Within r²SCAN0, trigonal Y2CN2O2 (No. 164) ([11-20]–[1-100] shear strain: +6.75%) is found to have a calculated band gap of 6.0 eV.
tetragonal Au3InSb2 (No. 139) ([100]–[001] shear strain: +3.6%) was studied in rev-vdW-DF2, where its calculated band gap equals 0.0 eV.